Simulation summary

## monoclinic La₁₇GdCu₆O₃₆ (No. 12)
HSE06 results
crystallographic density Dx: 6.54 g/cm³
E_hull (compound itself excluded from the hull): 30 meV/atom

## trigonal Cd₂Zn (No. 164), (10-10)-oriented surface
r2SCAN+rVV10 results
surface energy γ: 0.67 J/m^2

## TiTa3Ni12 (P4/mmm)
r²SCAN results
total magnetic moment per atom: 0.00 μB per atom

## Cu2ZnGeO4 (Pc)
HSE06 results
volume: 12.1 Å³/atom

## tetragonal BaSr₃Ti₂Ge₂O₁₂ (No. 123), (100)-oriented surface
r²SCAN results
surface energy γ: 1.18 J/m^2

## rhombohedral Sc₂ZrTi₂N₅ (No. 166)
r²SCAN results
total magnetic moment per atom: 0.00 μB per atom

## monoclinic Cs₄ZnSe₃ (No. 11)
r²SCAN results
compression modulus: 14 GPa

## orthorhombic ScNiAl (No. 74), (101)-oriented surface, another termination, nonmagnetic calculation
r²SCAN results
surface energy γ: 1.77 J/m^2

## PbHf(BO3)2 (R-3)
r²SCAN results
G-modulus: 50 GPa
elastic modulus (E): 130 GPa

## monoclinic Sn₃VMo₃SbO₁₆ (No. 11)
r²SCAN results
formation energy per atom: -1.93 eV per atom

## orthorhombic PbSm₂ZrO₇ (No. 74), neutral O-site vacancy
r²SCAN results
remark: 4f moments left out
total magnetic moment change ΔM upon vacancy formation: 0.00 μ_B

## Rb2InAlS4 (C2)
r2SCAN+rVV10 results
formation energy per atom: -1.29 eV per atom

## Ba2ZnSb2 (Ibam)
the study of doping limits (r2SCAN+rVV10, against HSE06's band edges) results
n-type Fermi-level pinning position below the conduction band edge: 0.07 eV
EF − EV at the p-type doping limit: -0.39 eV

## orthorhombic Pa₂ZrN₃ (No. 71)
r²SCAN results
crystallographic density Dx: 11.04 g/cm³
E_hull (compound itself excluded from the hull): 374 meV/atom
E_coh per atom: 6.93 eV per atom
DOS(EF): 0.84 per eV per atom

## orthorhombic IrVO₄ (No. 63)
r2SCAN+U results
formation energy per atom: -1.69 eV per atom

## orthorhombic Ca₅Sn₂Te₈ (No. 71)
r²SCAN results
G-modulus: 21 GPa
elastic modulus (E): 52 GPa

## tetragonal Li₂Ag₂Zn₂GeSiO₈ (No. 81)
HSE06 results
calculated band gap in the presence of spin-orbit coupling: 2.56 eV
crystallographic density Dx: 5.11 g/cm³
E_hull (compound itself excluded from the hull): 34 meV/atom

## monoclinic Hf₃ZrO₈ (No. 15)
r²SCAN results
total magnetic moment per atom: 0.00 μB per atom

## rhombohedral NaLiBi₂Se₄ (No. 160)
r2SCAN+rVV10 results
formation energy per atom: -0.82 eV per atom

## NiScAlO4 (P4122)
r2SCAN+U results
G-modulus: 96 GPa
elastic modulus (E): 249 GPa

## trigonal Ba₃Pb₂TiO₉ (No. 164)
HSE06 results
calculated E_gap: 2.15 eV

## KSc4Zr3N8 (R-3m)
r²SCAN results
volume: 12.5 Å³/atom

## triclinic Ag₁₆CdIn₁₅Se₁₆S₁₅At (No. 1)
HSEsol results
formation energy per atom: -0.52 eV per atom

## tetragonal strontium metatantalate (SrTa₂O₆) (No. 123)
r²SCAN results
G-modulus: 101 GPa
elastic modulus (E): 263 GPa